Simulation summary

ZrFeRhGa in F-43m, cubic; MACE-MPA-0 (machine-learned potential); volume: 15.1 Å³ per atom